According to r²SCAN, the (10-2) surface of LaZnB5O10 (space group P21/c) (ending in LaO over BO) has a surface energy of 0.87 J/m2. According to r²SCAN, the (1 1 0) face of Na₂In (space group No. 20) (outermost layer Na, subsurface Na and Na) has a surface energy of 0.34 J/m2. According to r²SCAN, the (0 1 1) face of Pr₂Ni₂Sn (space group No. 71) (outermost layer a half layer of Sn, subsurface PrNi) has a surface energy of 1.12 J/m2. According to r²SCAN, the (1 3 0) face of YBO₂Se (space group No. 36) (outermost layer Se, subsurface O) has a surface energy of 0.87 J/m2. At the r2SCAN+U level, the (10-10) face of Ba₂CrNbO₆ (space group No. 194) (outermost layer 2 O, subsurface a half layer of Ba₂Cr₄O₂ and 4 O) shows a surface energy of 1.28 J/m2. According to r²SCAN, the (1 1 0) face of half-Heusler DyNiBi (outermost layer DyNiBi, subsurface DyNiBi) has a surface energy of 1.24 J/m2. At the r²SCAN level, the (1 0 0) face of rutile CrO₂ (space group No. 136) (outermost layer O, subsurface Cr) shows a surface energy of 1.33 J/m2. According to r2SCAN+rVV10, the (1 1 0) face of rock-salt ScSb (outermost layer ScSb, subsurface ScSb) has a surface energy of 1.30 J/m2. According to r²SCAN, the (10-14) face of dolomite CaMg(CO₃)₂ (outermost layer O, subsurface O and CaMgC₂O₂) has a surface energy of 0.56 J/m2. At the r²SCAN level, the (0 1 1) face of MnP-type PtGe (space group No. 62) (outermost layer Ge, subsurface Pt) shows a surface energy of 0.95 J/m2. According to r²SCAN, the (0 1 0) face of Ti₃GeC (space group No. 63) (outermost layer a half layer of Ge, subsurface 2 Ti) has a surface energy of 2.06 J/m2. At the r²SCAN level, the (10-10) face of SmRhIn (space group No. 189) (outermost layer Sm, subsurface Rh) shows a surface energy of 1.27 J/m2.